At the rev-vdW-DF2 level, the band of the Si-O stretch of OH bonded to Si (mixed with the bend of OH bonded to Si; Si-O stretch of O bonded to Hf and Si; the higher in wavenumber of 2 such; 2 modes per cell) at the reacting site before the step O-H* + (O)2Hf(C5H5)(NMe2)* → (O)3Hf(C5H5)* + HNMe2 (earlier: HfCp(NMe2)3 binds at O-H and loses NMe2 as HNMe2, then the grafted group loses NMe2 as HNMe2 to another O-H) on a-SiO$_{2}$ surface at a coverage of 4.1 OH/nm² (cell area 1.5 nm²) (remark: one small patch, and a learned potential made the glass) shows an average bond length for the stretching mode of 1.614 angstrom.

According to rev-vdW-DF2, the band of the O-C stretch of CH3 bonded to O (one mode per cell) at the reacting site before the step OMe* + H* → MeOH (earlier: MeOH dissociates at a bond to H) on clean Mo(110) (cell area 1.1 nm²) has an average bond length for the stretching mode of 1.445 angstrom.

According to r2SCAN+rVV10, the band of the N-H stretch of weakly hydrogen-bonded NH bonded to two Si (one mode per cell) at the reacting site before the step N-H* + N-HfCl3* → (N)2HfCl2* + HCl (earlier: HfCl4 binds at N-H and loses Cl as HCl) on β-phase Si$_{3}$N$_{4}$ (0001) surface with areal densities of 6.0 NH$_{2}$/nm² and 6.0 NH/nm² (cell area 1.5 nm²) has an average bond length for the stretching mode of 1.014 angstrom, a Cartesian interatomic force constant along the bond of 40.6 eV/Å² and a H···N H-bond distance of 2.38 angstrom.

At the GGA-PBEsol level, the band of the Ti-Cl stretch of Cl bonded to Ti (one mode per cell) at the reacting site before the step TiCl3* → TiCl2* + Cl* (earlier: TiCl4 dissociates at its bond to Cl) on clean Ru(0001) (cell area 1.0 nm²) shows an average bond length for the stretching mode of 2.199 angstrom.

According to rev-vdW-DF2, the band of the symmetric N-H stretch of NH2 bonded to two Hf (2 modes per cell) at the reacting site before the step N-H* + MoO2Cl2 → N-MoO2Cl* + HCl on aminated monoclinic HfO2(001), with 3.8 bridging NH2 and 3.8 bridging OH per nm² (1.1 nm² cell) has an average bond length for the stretching mode of 1.023 angstrom.

According to rev-vdW-DF2, the band of the In-O stretch of OH bonded to Ga and In (mixed with the bend of OH bonded to Ga and In; one mode per cell) at the reacting site before the step O-H* + O-AlCl2* → (O)2AlCl* + HCl (earlier: AlCl3 monomer binds at O-H and loses Cl as HCl) on a-InGaZnO$_{4}$ surface at a coverage of 6.9 OH/nm² (cell area 1.2 nm²) (remark: one small patch, and a learned potential made the glass; other bonds also changed, which the equation doesn't show) has an average bond length for the stretching mode of 2.161 angstrom.